First-principles data

TiPdSi (Pnma), Mn_Ti, 25% Mn doping by r²SCAN (remark: doubtful: the moment doesn't fit the electron count, so bands are partly filled on this k-mesh) -> calculated gap between filled and empty levels 0.000 eV
Sc5AlN6 (P-3m1), neutral N vacancy (site 3 of 3), 48-atom cell by LDA -> calculated widest gap near the Fermi level 0.205 eV, calculated gap between filled and empty levels 0.000 eV